Calculated properties

Crystal  Symmetry  System  Method  Mean in-plane tensile surface stress [N/m]
ScO  Pmmn, #59  (001) surface plane, terminated by O over Sc  r²SCAN  -1.3